First-principles data

[LAK ΔSCF on r2SCAN geometries] amorphous oxide of In and Ga in the atomic ratio 1:5, O atom (of those within 4 Å) whose 1s level changes most at an O vacancy (charge +2) (remark: not checked against measurements; a learned potential made the glass; some sites aren't minima in HSE06; most sites include a lasting rearrangement of the glass): intersite spread in the chemical shift of the O 1s photoelectron binding energy (1σ, 38 sites) = 0.64 eV
[r2SCAN ΔSCF] amorphous oxide of In and Zn in the atomic ratio 1:5, O atom (of those within 4 Å) whose 1s level changes most at interstitial H (charge -1) (remark: not checked against measurements; a learned potential made the glass; some sites aren't minima in HSE06; some sites include a lasting rearrangement of the glass; most sites probably have a lower form): intersite spread in the chemical shift of the O 1s photoelectron binding energy (1σ, 24 sites) = 0.37 eV
[r2SCAN ΔSCF] amorphous indium gallium zinc oxide with an atomic ratio of In:Ga:Zn = 2:3:1, O atom (of those within 4 Å) whose 1s level changes most at an O vacancy holding one H (charge +1) (remark: not checked against measurements; a learned potential made the glass; some sites include a lasting rearrangement of the glass): intersite spread in the chemical shift of the O 1s photoelectron binding energy (1σ, 24 sites) = 0.34 eV
[LAK ΔSCF on r2SCAN geometries] amorphous oxide of Ga and Zn in the atomic ratio 1:2, hydroxyl's O at interstitial H (charge +1) (remark: a learned potential made the glass; most sites include a lasting rearrangement of the glass): intersite spread in the chemical shift of the O 1s photoelectron binding energy (1σ, 27 sites) = 0.47 eV
[LAK ΔSCF on r2SCAN geometries] amorphous oxide of Ga and Zn in the atomic ratio 2:1, hydroxyl's O at interstitial H (charge +1) (remark: a learned potential made the glass; some sites include a lasting rearrangement of the glass): intersite spread in the chemical shift of the O 1s photoelectron binding energy (1σ, 32 sites) = 0.45 eV